[DFT (LDA)] tetragonal U2SbN2(101) (I4/mmm), film thickness 7.3 Å: work function Φ = 2.52 eV
[HSE12s] HfPdCuSi2 (I-4m2), (100) surface, 5.6 Å film: work function Φ = 4.59 eV
[DFT (PBEsol)] trigonal PdNi5(10-10) (P-3m1), film thickness 4.4 Å: work function Φ = 4.95 eV
[HISS] Hf2NbTe6, freestanding sheet: work function Φ = 4.79 eV
[DFT (r2SCAN)] cubic Li2NiIn(110) (F-43m), film thickness 10.8 Å: work function Φ = 3.82 eV
[DFT (PBEsol)] monoclinic Zr2Ta3Ge4(010) (P2_1/c), film thickness 10.4 Å: work function Φ = 3.71 eV
[mBEEF] tetragonal Ba2InO4(001) (I4/mmm), film thickness 13.1 Å: work function Φ = 4.30 eV
[DFT (r2SCAN)] orthorhombic CoPTe(100) (Pmn2_1), film thickness 3.6 Å: work function Φ = 4.65 eV
[vdW-DF-C09] monoclinic Co2PtNi8(001) (C2/m), film thickness 5.4 Å: work function Φ = 3.94 eV
[DFT (r2SCAN)] tetragonal Ir2PdGa3(101) (P4/mmm), film thickness 14.0 Å: work function Φ = 4.34 eV
[DFT (r2SCAN)] orthorhombic Sr2Au2Al(100) (Fdd2), film thickness 8.1 Å: work function Φ = 2.88 eV
[HISS] Sc2CoAl4Ge2 (I4/mmm), (100) surface, 8.0 Å film: work function Φ = 4.27 eV
[DFT (r2SCAN)] tetragonal CuAl4(110) (I4/mmm), film thickness 6.0 Å: work function Φ = 4.55 eV
[HSEsol+SOC] NbAu2 (P6/mmm), (10-10) surface, 8.0 Å film: work function Φ = 5.39 eV
[DFT (PBEsol)] hexagonal ZrZn3(0001) (P6_3/mmc), film thickness 10.8 Å: work function Φ = 3.91 eV
[DFT (r2SCAN)] monoclinic Au5Zn2(110) (C2/c), film thickness 9.1 Å: work function Φ = 4.78 eV
[HSEsol] hexagonal Fe6SiGe2(10-10) (P-62m), film thickness 5.6 Å: work function Φ = 4.68 eV
[PBEsol+U] PtS2, substitutional iron impurity at the platinum site (Fe_Pt) in a sheet, dopant: Fe, 25%: work function Φ = 5.68 eV
[hybrid DFT (HSE06)] LaNiCu2 (P-1), (001) surface, 18.0 Å film: work function Φ = 3.69 eV
[r2SCAN+D3(BJ)] orthorhombic PdAl3(100) (Pnma), film thickness 10.1 Å (remark: doubtful: the cells may differ in a second way, such as a distortion that only some of them made, so their differences needn't come from the stated change): work function Φ = 4.46 eV
[HSE03] HfTiB4 (I-4m2), (100) surface, 8.0 Å film: work function Φ = 4.64 eV
[HISS] ZrGe3, film, in (001) orientation,, thickness ≈ 10 Å: work function Φ = 4.33 eV
[rVV10] monoclinic HfTiSe2Te2 (Cm), freestanding sheet, 2-layer-thick film: work function Φ = 5.13 eV
[EV93] hexagonal Zr2GaC(11-20) (P6_3/mmc), film thickness 8.2 Å: work function Φ = 2.54 eV